Calculated properties

At the rev-vdW-DF2 level, the band of the antisymmetric N-H stretch of weakly hydrogen-bonded NH2 bonded to Si (one mode per cell) at the reacting site after the step N-H* + Hf(NMe2)4 → N-Hf(NMe2)3* + HNMe2 on amorphous Si3N4 slab bearing 4.3 NH2 and 4.3 NH per square nanometer of surface (1.2 nm² cell) (remark: one small patch, and a learned potential made the glass; the product may have lower forms) shows a ⟨d⟩ of the stretching bonds of 1.023 Å.
At the PBE0-D3(BJ)/SMD//B3LYP-D4 level, the aqueous cleavage of the Si-O bond of Si(CH2NH2)(OH)2-OSiH3 (a cluster model of a low-k film or a silane's monolayer) by H3PO4 (3 further explicit waters, etchant at 1 mol/L, associative path) (remark: this method missed its lab check) shows a relative Gibbs energy of the pre-reactive complex (25 °C, separated reactants as zero) of -50.2 kJ/mol, a Gibbs free energy change at 25 °C from the separated reactants to transition state 1 (Si-O bond-forming step) of -15.1 kJ/mol, a Gibbs free energy of the intermediate (adduct) relative to the separated reactants at 25 °C of -24.0 kJ/mol, a ΔG_TS2 (Si-O breaking + H transfer, T = 25 °C, relative to the free reactants) of 2.8 kJ/mol and a product-complex free energy at 25 °C, referenced to the free reactants of -42.2 kJ/mol.